Simulation summary

- amorphous In-Ga-Zn oxide (In:Ga:Zn = 3:2:1), O atom (bonded to 2 In and 2 Ga; 2.54 Å from the defect) at an O vacancy (charge 0; the missing O was bonded to 3 In and 1 Ga; nearest metals In at 1.9 Å, In at 2.1 Å, In at 2.4 Å, Ga at 2.4 Å and Ga at 3.7 Å): LAK on r2SCAN geometries (remark: such values missed their lab check; a learned potential made the glass; it may ionize in a larger cell) quadrupole coupling C_Q of ¹⁷O -3.25 MHz
- non-crystalline In-Zn oxide of metal composition In:Zn = 2:1, O atom (bonded to 3 In and 2 Zn; 3.61 Å from the defect) at interstitial H (charge -1; as H on metal; nearest metals In at 1.8 Å, Zn at 2.2 Å, Zn at 2.5 Å, In at 2.7 Å and In at 3.0 Å): LAK on r2SCAN geometries (remark: such values missed their lab check; a learned potential made the glass; usually not the lowest form at this charge; includes a lasting rearrangement of the glass) quadrupole coupling C_Q of ¹⁷O 3.48 MHz
- amorphous In-Ga oxide (In:Ga = 2:1), O atom (bonded to 1 In and 2 Ga; 2.96 Å from the defect) at an O vacancy (charge 0; the missing O was bonded to 1 In and 2 Ga; nearest metals Ga at 1.7 Å, Ga at 2.0 Å, In at 2.4 Å, In at 2.9 Å and Ga at 3.7 Å): r²SCAN (remark: such values missed their lab check; a learned potential made the glass; it may ionize in a larger cell) quadrupole coupling C_Q of ¹⁷O 5.62 MHz, field-gradient asymmetry η 0.13
- non-crystalline Ga-Zn oxide of metal composition Ga:Zn = 2:1, O atom (neighbours Ga at 1.83 Å (which has 4 O), Ga at 1.85 Å (5 O), Ga at 1.98 Å (4 O); 2.53 Å from the defect) at interstitial H (charge -1; as H on metal; nearest metals Ga at 1.6 Å, Ga at 2.5 Å, Zn at 2.6 Å, Ga at 2.9 Å and Ga at 3.1 Å): HSE06 on r2SCAN geometries (remark: such values missed their lab check; a learned potential made the glass; usually not the lowest form at this charge) quadrupole coupling C_Q of ¹⁷O 6.28 MHz, field-gradient asymmetry η 0.52
- a-In–Ga–Zn–O with cation ratio In:Ga:Zn = 10:1:1, O atom (bonded to 4 In at 2.13 to 2.30 Å), quenched, defect-free, sample ID 5: r²SCAN (remark: such values missed their lab check; a learned potential made the glass) quadrupole coupling C_Q of ¹⁷O -2.29 MHz, field-gradient asymmetry η 0.16
- melt-quenched amorphous InGaZnO4 (quench rate 3 K/ps), O atom (bonded to 2 Ga and 1 Zn; 3.43 Å from the defect) at an O vacancy (charge +2; the missing O was bonded to 1 Ga and 2 Zn; nearest metals Zn at 2.2 Å, Ga at 2.7 Å, Zn at 2.8 Å, Zn at 3.0 Å and Ga at 3.5 Å): r²SCAN (remark: such values missed their lab check; a learned potential made the glass; includes a lasting rearrangement of the glass) quadrupole coupling C_Q of ¹⁷O 5.75 MHz, field-gradient asymmetry η 0.36
- a-In–Ga–Zn–O with cation ratio In:Ga:Zn = 2:3:1, O atom (bonded to 1 In and 2 Ga at 1.82 to 2.26 Å) (the lower in coupling of 2 such), quenched, defect-free, sample ID 3: r²SCAN (remark: such values missed their lab check; a learned potential made the glass) quadrupole coupling C_Q of ¹⁷O 4.88 MHz, field-gradient asymmetry η 0.67
- amorphous In-Ga-Zn oxide (In:Ga:Zn = 3:1:1), O atom (bonded to 2 In and 1 Zn; 1.97 Å from the defect) at interstitial H (charge +1; as a hydroxyl; nearest metals Ga at 2.4 Å, In at 2.6 Å, In at 2.7 Å, Zn at 2.8 Å and In at 3.0 Å): HSE06 on r2SCAN geometries (remark: such values missed their lab check; a learned potential made the glass; the sign means little, as η is near 1) quadrupole coupling C_Q of ¹⁷O 4.51 MHz
- non-crystalline In-Ga oxide of metal composition In:Ga = 1:1, O atom (bonded to 2 In and 1 Ga; 3.20 Å from the defect) at an O vacancy (charge 0; the missing O was bonded to 3 In and 1 Ga; nearest metals In at 1.6 Å, In at 2.0 Å, Ga at 2.4 Å, In at 2.4 Å and In at 3.7 Å): r²SCAN (remark: such values missed their lab check; a learned potential made the glass) quadrupole coupling C_Q of ¹⁷O 4.43 MHz, field-gradient asymmetry η 0.75
- non-crystalline In-Zn oxide of metal composition In:Zn = 5:1, O atom (bonded to 2 In and 2 Zn; 2.68 Å from the defect) at an O vacancy holding two H (charge +2; as one H on metal and a hydroxyl; the missing O was bonded to 3 In; nearest metals In at 2.0 Å, In at 2.1 Å, In at 2.3 Å, Zn at 3.4 Å and In at 3.6 Å): HSE06 on r2SCAN geometries (remark: such values missed their lab check; a learned potential made the glass; the sign means little, as η is near 1) quadrupole coupling C_Q of ¹⁷O 0.98 MHz
- a-In–Ga–Zn–O with cation ratio In:Ga:Zn = 2:1:3, O atom (bonded to 1 In, 1 Ga and 1 Zn; 3.33 Å from the defect) at an O vacancy holding one H (charge +1; as H on metal; the missing O was bonded to 2 In and 2 Zn; nearest metals Zn at 2.0 Å, In at 2.1 Å, In at 2.4 Å, Zn at 2.5 Å and Zn at 3.5 Å): LAK on r2SCAN geometries (remark: such values missed their lab check; a learned potential made the glass) quadrupole coupling C_Q of ¹⁷O 2.88 MHz
- non-crystalline In-Ga oxide of metal composition In:Ga = 1:2, O atom (neighbours Ga at 1.80 Å (which has 4 O), In at 2.07 Å (4 O), Ga at 2.21 Å (4 O); 2.54 Å from the defect) at an O vacancy holding two H (charge 0; as two H on metals; the missing O was bonded to 2 In and 1 Ga; nearest metals Ga at 1.9 Å, Ga at 2.7 Å, In at 2.9 Å, Ga at 3.2 Å and In at 3.3 Å): r²SCAN (remark: such values missed their lab check; a learned potential made the glass) quadrupole coupling C_Q of ¹⁷O -4.43 MHz, field-gradient asymmetry η 0.82
- non-crystalline In-Zn oxide of metal composition In:Zn = 1:1, O atom (bonded to 3 In and 1 Zn; 2.37 Å from the defect) at an O vacancy with one H 4.6 Å away (charge -1; as H on metal; the missing O was bonded to 3 In and 1 Zn; the metals nearest to the vacant site are In at 1.7 Å, In at 2.3 Å, In at 2.5 Å, In at 2.5 Å and Zn at 3.5 Å): LAK on r2SCAN geometries (remark: such values missed their lab check; a learned potential made the glass; it may ionize in a larger cell; metals trap two of the electrons, and in HSE06 such forms are almost never as stable as charge +1) quadrupole coupling C_Q of ¹⁷O -2.49 MHz
- amorphous form of Ga2O3, O atom (bonded to 3 Ga; 3.80 Å from the defect) at interstitial H (charge +1; as a hydroxyl; nearest metals Ga at 2.4 Å, Ga at 2.5 Å, Ga at 2.8 Å, Ga at 3.0 Å and Ga at 3.1 Å): HSE06 on r2SCAN geometries (remark: such values missed their lab check; a learned potential made the glass; includes a lasting rearrangement of the glass) quadrupole coupling C_Q of ¹⁷O 5.78 MHz
- non-crystalline Ga-Zn oxide of metal composition Ga:Zn = 1:1, O atom (bonded to 1 Ga and 2 Zn; 3.11 Å from the defect) at an O vacancy holding two H (charge 0; as two H on metals; the missing O was bonded to 1 Ga and 2 Zn; nearest metals Ga at 1.8 Å, Zn at 2.0 Å, Zn at 2.1 Å, Zn at 2.8 Å and Zn at 3.7 Å): LAK on r2SCAN geometries (remark: such values missed their lab check; a learned potential made the glass) quadrupole coupling C_Q of ¹⁷O 4.93 MHz